Simulation summary

InGaAlSb3 (P3m1), neutral missing antimony atom (next to 1 Al and 3 In), 24 atoms/cell by DFT-LDA → calculated energy gap between occupied and unoccupied states 0.000 eV